DFT-PBE run on ZrN (P63/mmc), (10-10) surface, 5.5 Å film finished: E_vac − EF = 3.3 eV; vs experiment: ZrN (Fm-3m): work function = 3.9 eV
DFT (r2SCAN) run on cadmium mercury telluride (Cd2HgTe3) (I-4m2, #119) finished: calculated max. energy gap near EF = 0.533 eV, calculated energy separation between the highest filled and lowest empty states = 0.533 eV
PW91 run on Y4Bi2NbSbO14 (C2/m) finished: formation energy = -2.6 eV atom⁻¹
DFT-PBE run on epsilon-FeSi (P2_13, #198), neutral Li_i defect, 32-atom cell finished: net spin magnetic moment per cell = 0.999 Bohr magnetons, largest local magnetic moment (spin contribution) = 0.175 Bohr magnetons
DFT-PBE run on WMo3S6Se2 (P-6m2, #187), neutral S_Mo defect (site 2 of 2), 36-atom cell finished: net spin magnetic moment per cell = 0.069 Bohr magnetons, largest local magnetic moment (spin contribution) = 0.032 Bohr magnetons
DFT-PBEsol run on YPtSb (F-43m), V substituting for Y, 25% V finished: calculated energy separation between the highest filled and lowest empty states = 0.000 eV
SCC-DFTB (tight binding) run on fcc Ag, (111) surface plane, 12.0 Å film finished: γ_surf = 1.1 J m-2; vs experiment: Ag (Fm-3m): mean surface energy = 1.14 J/m²
DFT-PBEsol run on yttrium indium aluminum oxide (YInAl2O6) (R3, #146) finished: electron effective mass = 0.37 m_0
r2SCAN+D3(BJ) run on Sb2Te3 (Pnma, #62), nanosheet, 2 layers finished: CBM depth below vacuum = 4.0 eV
DFT (LDA) run on indium gallium aluminum arsenide (InGaAlAs3) (P3m1, #156), (11-20) surface plane, 8.1 Å film finished: calculated Eg^dir = 1.271 eV
DFT-PBE run on Co-Pd compound CoPd (C2/m, #12), (100) surface plane, 13.1 Å film finished: γ_surf = 1.5 J m-2
DFT (r2SCAN) run on NbSi5C6 (P3m1, #156), B_C defect (site 3 of 6), 16.7% B finished: a-axis length = 3.122 Å, cell length c = 15.92 Å, average distance from the dopant site to its 4 nearest neighbors = 2.079 Å, volumetric strain based on volume per atom = 1.945 %